Formula, System, Functional, Remark, Result
Sn diffusion along the Cu(111)/N-terminated TiN(111) coincidence interface, "4:3 supercell match, relative rotation 30°, with the strain (-2.4% and -2.4%) applied to TiN", GGA-PBEsol, the same calculation in r2SCAN missed its lab check; an idealized interface, Em of the substitutional Sn–Cu vacancy pair along [1̄01] 1.19 eV; Em of the substitutional Sn–Cu vacancy pair along [12̄1] 1.19 eV
interfacial diffusion of Sn at the Cu(111)/α-quartz SiO₂(0001) coincidence interface with O termination, "4:1 supercell match, relative rotation 0°, with the strain (2.8% and 2.8%) applied to SiO₂", GGA-PBEsol, the same calculation in r2SCAN missed its lab check; an idealized interface, Em of the substitutional Sn–Cu vacancy pair along [1̄01] 1.64 eV; Em of the substitutional Sn–Cu vacancy pair along [12̄1] 1.64 eV; diffusion barrier of the Sn interstitial or interstitialcy along [1̄01] 1.08 eV; diffusion barrier of the Sn interstitial or interstitialcy along [12̄1] 1.08 eV